Calculations on the Zn_Al-La_Al associate in alpha-aluminum oxide (q = -1) with r²SCAN yield a Bader charge of O (one atom 1.3 Å from the defect's centre) of -1.51 e, a Bader charge of O (one atom 1.8 Å from the defect's centre) of -1.60 e, a Bader charge of O (one atom 2.1 Å from the defect's centre) of -1.63 e, a Bader charge of Al (one atom 2.4 Å from the defect's centre) of 2.52 e, a Bader charge of O (one atom 2.5 Å from the defect's centre) of -1.67 e and a Bader charge of O (mean over 2 atoms 2.7 Å from the defect's centre) of -1.60 e.
With transition-state theory on RPBE//r2SCAN+rVV10, we obtain for the reaction Sb (adatom) + As (top layer) → Sb (top layer) + As (adatom) (an adatom's exchange into the top layer) on clean InAs(110) surface (slab model with a 1.57 nm² lateral cell) (remark: not checked against measurements) a log10 of the rate constant of crossing the barrier in s⁻¹ (400 °C) of 7.4, a log10 of the rate constant of crossing the barrier in s⁻¹ (550 °C) of 8.3 and a log10 of the rate constant of crossing the barrier in s⁻¹ (700 °C) of 9.0.